Computed values

The point defect Sb_{Ge} (site 1 of 2) in trigonal CGe₂Si₃ in P3m1, trigonal (1 of 8 replaced) was studied in r²SCAN+rVV10, where its N(E) within ~0.4 eV of E_F equals 0.149 states/eV per atom.

Within r²SCAN+SOC, rhombohedral AuRh₃Y₂ in R-3m, rhombohedral is found to have a N(E) within ~0.4 eV of E_F of 0.736 states/eV per atom.

The point defect Pb_{Sn} in tetragonal SnV₃ in P4/mmm, tetragonal (1 of 8 replaced) was studied in r²SCAN+SOC, where its N(E) within ~0.4 eV of E_F equals 0.872 states/eV per atom.

The point defect Ga_{In} in blue gold (AuIn₂) (1 of 16 replaced) was studied in DFT-PBEsol (remark: doubtful), where its N(E) within ~0.4 eV of E_F equals 0.313 states/eV per atom.